DFT results

Zn3MgSe4 (I-42m); hybrid DFT (HSE06); computed least direct gap: 2.74 eV; computed band gap with spin-orbit coupling: 2.60 eV
Zn2CdMgTe4 (I-42m); hybrid DFT (HSE06); computed least direct gap: 2.24 eV; computed band gap with spin-orbit coupling: 1.94 eV
BiLiO2 (Pbcm); hybrid DFT (HSE06); computed least direct gap: 2.50 eV; computed band gap with spin-orbit coupling: 2.32 eV
Gd3NSe3 (Pnma); hybrid DFT (HSE06); computed least direct gap: 1.86 eV
TlV2SbO8 (Pnma); hybrid DFT (HSE06); computed least direct gap: 4.36 eV; density: 4.94 g/cm³; energy above competing phases: -33 meV/atom
MgHfO3 (magnesium hafnate) (I4/mcm); hybrid DFT (HSE06); computed least direct gap: 3.55 eV; computed band gap with spin-orbit coupling: 3.51 eV; density: 6.81 g/cm³; energy above competing phases: 399 meV/atom
PtPb2O6 (P4_2/mnm); hybrid DFT (HSE06); computed least direct gap: 1.08 eV
AlAsO4 (I-4); hybrid DFT (HSE06); computed least direct gap: 6.61 eV; computed band gap with spin-orbit coupling: 6.61 eV